Crystal; System; Theory; Remark; Result
atomic Cl adsorbed on TiN(111), with a full layer of F in the places of the next N; coverage 1.08 per nm²; vdW-DF2; "an idealized termination; a bond of the surface opens"; shortest interfacial Cl-Ti bond, adsorbate Cl to substrate Ti 2.54 Å
SiMe2Cl2 adsorbed on bare anatase TiO2(101); coverage 0.86 per nm², intact; r2SCAN+rVV10; at best metastable, as a reacted form is lower in r2SCAN+rVV10; "shortest interfacial Cl-Ti bond, adsorbate Cl to substrate Ti 2.92 Å; largest Si-Cl bond length change, adsorbed minus free molecule 0.025 Å; largest Si-C bond length change, adsorbed minus free molecule -0.012 Å"